Calculated properties

At the r²SCAN level, the (01-18) surface of Cu3Sc5S4 (space group R-3m) (remark: perhaps lowered by a distortion) shows a surface energy of 0.75 J/m².
According to r²SCAN, Nb2LiO4 (space group Pnnm, #58) has a density of 5.44 g/cm³, an energy above competing phases of 103 meV/atom, a cohesive energy of 6.27 eV/atom and a states at Fermi level of 0.46 per eV per atom.
At the r2SCAN, harmonic level, Be21Fe4B3 (space group R-3m, #166) shows a lowest optical phonon at Γ (negative if imaginary) by r2SCAN of 61 cm⁻¹, a highest phonon at Γ without the LO shift by r2SCAN of 992 cm⁻¹, a lowest phonon among the waves that double the cell (negative if imaginary) by r2SCAN of 31 cm⁻¹, a most imaginary phonon (negative, or 0 if there is none) by r2SCAN of 0 cm⁻¹, a top of the phonon spectrum by r2SCAN of 992 cm⁻¹ and a mean phonon frequency by r2SCAN of 493 cm⁻¹.
At the r2SCAN+U level, In3NiO6 (space group Pa-3, #205) shows a density of 6.79 g/cm³ and an energy above competing phases of 75 meV/atom.
According to GW (G0W0@HSE06), Na2HgSiO4 (space group Pc) has a calculated band gap of 4.55 eV.
At the r²SCAN level, SrZnS2 (space group P4/mbm) shows a net magnetic moment of 0.00 μB per atom.
At the r²SCAN level, GeBAsO6 (space group Cc, #9) shows a formation energy of -1.76 eV per atom.
At the r²SCAN level, BeMn6Nb6Si3As2 (space group P-6, #174) shows a bulk modulus of 157 GPa.
According to r²SCAN, Hf2CdSrO6 (space group Pmn21, #31) has a bulk modulus of 176 GPa.
At the r2SCAN+U+rVV10 level, Mn2WO7 (space group P-1) shows a largest atomic moment of 2.56 μB, a magnetisation of 0.00 T and a lead of parallel spins over the best other order of -11 meV per magnetic atom.
According to r2SCAN+rVV10, HgRh2Y (space group P4/mmm, #123) has a density of 11.76 g/cm³, a cohesive energy of 4.77 eV/atom and a states at Fermi level of 0.498 per eV per atom.
According to HSE06, Nb2ZrO6 (space group P21/c, #14) has a calculated least direct gap of 1.35 eV, a density of 5.73 g/cm³ and an energy above competing phases of 29 meV/atom.
According to r²SCAN, K2GeSiB6 (space group R3m, #160) has a net magnetic moment of 0.00 μB per atom.
According to r²SCAN, TaLaSr2O6 (space group P21, #4) has a net magnetic moment of 0.00 μB per atom.
At the r²SCAN level, WSc2O5 (space group P21/c, #14) shows a volume of 11.4 Å³ per atom.
At the HSE06 level, Al5In3As8 (space group Pm, #6) shows a formation energy of -0.50 eV per atom.
According to r2SCAN+rVV10, Sr2HgSn (space group P4/mmm) has a volume of 31.8 Å³ per atom.
According to a photovoltaic cell's simulation (drift-diffusion, with HSE06's gap and AMSET on r2SCAN's bands), Ga3In2Cu3P2S6 (space group I-43m, #217) (light: 638, lifetime: 1, gap: HSE06, bands: semilocal) has a cell efficiency under the laser at 638 nm of 55.1 %, an open-circuit voltage under the laser at 638 nm of 1.38 V, a short-circuit current per watt under the laser at 638 nm of 492 mA/W and a fill factor under the laser at 638 nm of 81 %.
According to r2SCAN+U+rVV10, Cu4PtO5 (space group P42/m) has a lead of parallel spins over the best other order of -32 meV per magnetic atom.
According to r2SCAN+rVV10, Cu2ZnAs2 (space group P1) has a calculated band gap of 0.00 eV.
At the r²SCAN level, the (100) Al6CuPd3Fe2 surface (space group Immm, #71) shows a work function of 4.79 eV.
At the r²SCAN level, orthorhombic BeSiN2 (space group Pna21) shows a shear modulus of 188 GPa and a Young's modulus of 446 GPa.
At the r²SCAN level, the (100) GeSiS4 surface (space group I-4, #82) shows a surface energy of 0.47 J/m².
According to r2SCAN+rVV10, Tl2Sb4Te (space group R-3m, #166) has a net magnetic moment of 0.00 μB per atom.
According to r²SCAN, CuSiO (space group P-1, #2) has a net magnetic moment of 0.00 μB per atom.
At the r2SCAN+U+rVV10 level, PdFeSbO5 (space group Cc, #9) shows a volume of 11.8 Å³ per atom.
According to r²SCAN, Be4ZnMgN4 (space group R3m, #160) has a formation energy of -0.97 eV per atom.
According to r²SCAN, BeMn6Nb6Si3BP (space group P3, #143) has a formation energy of -0.55 eV per atom.
At the r²SCAN level, the (11-1) V4Nb4Sr5Na3O24 surface (space group C2, #5) shows a surface energy of 1.19 J/m².
At the r²SCAN level, the (010) LiSi2N3 surface (space group Cc, #9) shows a surface energy of 2.47 J/m².
According to r²SCAN, TiMnTe2 (space group R-3m, #166) has a shear modulus of 33 GPa and a Young's modulus of 82 GPa.
According to HSE06, CdCr2SeS3 (space group Imm2) has a formation energy of -0.96 eV per atom.